{"formula": "HfTiSb", "sg": "I4/mmm", "xc": "DFT (r2SCAN)", "E_form [eV/atom]": -0.58}
{"formula": "NiTe3", "sg": "C2/m", "xc": "r2SCAN+rVV10", "incompressibility [GPa]": 43}
{"formula": "La2ScTiGe2", "sg": "Immm", "xc": "DFT (r2SCAN)", "magnetic moment [μB/atom]": 0.53}
{"formula": "La4O5Te", "sg": "I-4", "xc": "DFT (r2SCAN)", "ρ_calc [g/cm3]": 6.34, "E_hull (compound itself excluded from the hull) [meV per atom]": 80, "atomisation energy per atom [eV/atom]": 6.63}
{"formula": "Y2Be3N4", "sg": "Fmmm", "xc": "hybrid DFT (HSE06)", "calculated minimum direct energy gap [eV]": 1.79, "bandgap calculated with spin–orbit coupling (SOC) [eV]": 1.74}
{"formula": "Zr3Ni2Zn", "sg": "P4/mmm", "xc": "DFT (r2SCAN)", "maximum local moment m_max [μ_B]": 0.48, "spontaneous magnetization [T]": 0.00, "spin polarization ratio at the Fermi energy (absolute value) [%]": 0.00, "magnetic energy difference ΔE = E_other − EFM (lowest-energy other order) [meV per magnetic atom]": -5.5}
{"formula": "Ga2Ge2O7(001)", "sg": "C2/m", "xc": "DFT (r2SCAN)", "remark": "perhaps lowered by a distortion", "surface formation energy [J m⁻²]": 0.95}
{"formula": "Se8S", "sg": "C2", "case": "point defect H_i", "xc": "the study of a defect (r2SCAN+rVV10, against HSE06's band edges)", "ΔEf of the defect at midgap under optimal growth conditions for its formation [eV]": 1.27}